When gaseous [Zn(SMe)2]2 is calculated with PBE0-D3(BJ), the shortest Zn-S distance (centre to ligand) is 2.164 Å, the longest Zn-S distance (centre to ligand) is 2.338 Å, the intrinsic atomic orbital charge on the central Zn is 1.24 e, the Bader charge on the central Zn is 0.89 e and the distance between the two central atoms is 2.920 Å.
We ran ωB97X-D3(BJ) on gaseous Zn(SH)2⁺ (doublet, cation of: bis(sulfanyl)zinc) and found that its shortest Zn-S distance (center to ligand) is 2.116 Å, its longest Zn-S distance (center to ligand) is 2.293 Å and its S-Zn-S angle is 178 degrees.